Computed values

Hg0.375Zn0.625S0.25Te0.75/MgS heterojunction on a (110) Zn0.5625Cd0.4375Se substrate by HSE06 + spin-orbit coupling => CBM of the second layer relative to the first layer 0.731 eV, VBM of the first layer relative to the second layer 2.31 eV, calculated bandgap of the first layer 0.993 eV, calculated bandgap of the second layer 4.03 eV
BiInO3/AgTaO3 on NdScO3(001) by a dielectric-dependent hybrid + spin-orbit coupling (remark: this method failed a lab check: barrier for electrons) => CBM of the second layer relative to the first layer -0.390 eV
In0.75Al0.1875Ga0.0625As/In0.3125Al0.6875As0.25Sb0.75 heterojunction on a (001) In0.875Al0.125As substrate by HSE06 + spin-orbit coupling => CBM of the second layer relative to the first layer 1.08 eV, VBM of the first layer relative to the second layer -0.414 eV, calculated bandgap of the first layer 0.651 eV, calculated bandgap of the second layer 1.32 eV
In0.375Ga0.625As0.75P0.25/AlAsP (25% P) heterojunction on a (001) GaAs substrate by HSE06 + spin-orbit coupling => CBM of the second layer relative to the first layer 0.191 eV, VBM of the first layer relative to the second layer 0.652 eV, calculated bandgap of the first layer 1.10 eV, calculated bandgap of the second layer 1.94 eV
In0.4375Al0.5625P/AlP0.6875Sb0.3125 on GaAs(001) by HSE06 + spin-orbit coupling => CBM of the second layer relative to the first layer -0.0757 eV, VBM of the first layer relative to the second layer -0.676 eV, calculated bandgap of the first layer 2.18 eV, calculated bandgap of the second layer 1.42 eV
InGaAs (12.5% In)/In0.1875Al0.125Ga0.6875As heterojunction on a (001) GaAs substrate by HSE06 + spin-orbit coupling => CBM of the second layer relative to the first layer 0.0930 eV, VBM of the first layer relative to the second layer 0.0472 eV, calculated bandgap of the first layer 1.09 eV, calculated bandgap of the second layer 1.23 eV
GaAsP (18.75% P)/AlP heterojunction on a (001) GaAs substrate by HSE06 + spin-orbit coupling => CBM of the second layer relative to the first layer -0.427 eV, VBM of the first layer relative to the second layer 0.854 eV, calculated bandgap of the first layer 1.46 eV, calculated bandgap of the second layer 1.89 eV
InGaAs (37.5% In)/AlAs heterojunction on a (001) In0.375Ga0.625As substrate by HSE06 + spin-orbit coupling => CBM of the second layer relative to the first layer 0.537 eV, VBM of the first layer relative to the second layer 0.474 eV, calculated bandgap of the first layer 0.743 eV, calculated bandgap of the second layer 1.75 eV
InGaN (25% In)/InAlN (6.25% In) heterojunction on a (0001) GaN substrate by HSE06 + spin-orbit coupling => CBM of the second layer relative to the first layer 1.64 eV, calculated bandgap of the first layer 2.30 eV, calculated bandgap of the second layer 4.72 eV
β-Al0.75In0.25GaO3/β-Al1.5In0.25Ga0.25O3 on β-Al0.5Ga1.5O3(001) by a dielectric-dependent hybrid + spin-orbit coupling => CBM of the second layer relative to the first layer 0.466 eV, calculated bandgap of the first layer 5.58 eV, calculated bandgap of the second layer 6.31 eV
AlGaAs (31.25% Al)/ZnSeTe (18.75% Te) heterojunction on a (110) GaAs substrate by HSE06 + spin-orbit coupling (remark: this method failed a lab check: barrier for electrons) => CBM of the second layer relative to the first layer -0.138 eV
SiGe (96.875% Ge)/SiSn (12.5% Sn) heterojunction on a (001) Si0.375Ge0.625 substrate by HSE06 + spin-orbit coupling => CBM of the second layer relative to the first layer -0.422 eV, VBM of the first layer relative to the second layer 0.523 eV, calculated bandgap of the first layer 0.729 eV, calculated bandgap of the second layer 0.830 eV